With PBEsol, we obtain for a (010) slab of RuCuO4 (approximately 9 Å in thickness, {100}-oriented in the parent tetragonal frame, nitrogen in place of the outermost oxygen) a nearest-neighbor distance averaged over all atoms of 1.812 Å, a geometric thickness (center to center of the outermost atoms) of 8.765 Å and a first-neighbor distance from a substitutional site to the film's host atoms of 1.689 Å.
Calculations on Cd substituting for Bi (8-fold site) in MgLa3Bi5 (P63/mcm) (1 in 20) with r2SCAN yield an a of 9.843 Å, a c of 6.598 Å, a ⟨d⟩ from the doped site to its 8 NNs of 3.537 Å and a relative variation of the volume per atom of -0.116 %.
Calculations on a neutral Te vacancy (next to 3 Mg and 1 Zn) in MgZn2Se2Te (P3m1) (48-atom cell) with DD-r2SCANH yield a computed largest spacing between adjacent energy levels near the Fermi level of 1.626 eV and a computed HOMO-LUMO energy gap ΔE_HL of 1.626 eV.
With LDA, we obtain for the (101) surface of CsAlTe2 (I4/mcm) (13.9 Å slab) an E_vac − E_CBM of 2.56 eV.
Calculations on the (010) surface of Ti2Ru (Cmcm) (13.2 Å slab) with r2SCAN yield a workfunction of 4.41 eV.
With EAM (force field), we obtain for the (010) surface of Au2Cu (Pnma) (6.0 Å film) a surface formation energy of 1.38 J/m².
Calculations on neutral interstitial H (H_i) in VCuAl (I4mm) (27 atoms/cell) with PBEsol+DMFT yield a max. long-lived d moment (PM state) of 0.361 μ_B and a largest equal-time local magnetic moment of any d shell of 1.941 μ_B.
Calculations on AuIn4Sb (R-3m) with HSE06 yield a computed electronic band gap of 0.00 eV.
Calculations on a neutral S-site vacancy (VS) in Sr2Sc2Bi2S (I4/mmm) (35-atom supercell, elemental reference states) with r2SCAN+SOC (remark: doubtful: it includes the strain energy of another functional's geometry) yield an E_f of 4.02 eV.
With WC, we obtain for the (010) surface of Sc5Bi (Cmmm) (7.0 Å slab) (remark: doubtful: it includes the strain energy of another functional's geometry) a surface formation energy of 1.66 J/m².
Calculations on MnNiCu2 (I-4m2) with PBEsol yield an isotropic aggregate V_P of 5.599 km s⁻¹, a polycrystalline shear wave velocity of 2.965 km s⁻¹ and a Θ_D (elastic) of 438.3 K.
Calculations on ordered Mg0.4Zn0.6S (I-4m2) with HSE06 yield a formation energy per atom of -1.20 eV atom⁻¹.
Calculations on a Pt-for-Ir substitution (PtIr) (site 1 of 4) in Sc2HfIr9 (P4/mmm) (substitution level 1/18) with PBEsol yield a substitutional energy of -0.43 eV.
With vdW-DF-cx, we obtain for the (11-20) surface of SrTiSn3 (P63/mmc) (6.9 Å slab) (remark: doubtful: it includes the strain energy of another functional's geometry) a surface formation energy of 1.14 J/m².
With r2SCAN, we obtain for a neutral Mn-on-Sr antisite (site 3 of 3) in Sr3Mn2FeO9 (P3m1) (45-atom cell) a mean radial shift ⟨Δr⟩ of the defect's first neighbours (negative if inward) of -0.112 Å and a largest displacement of a host atom of 0.581 Å.
With HISS+SOC, we obtain for SrLaAuSTe2 (Cmcm) (remark: doubtful) a conduction-band effective mass of 0.74 m_0.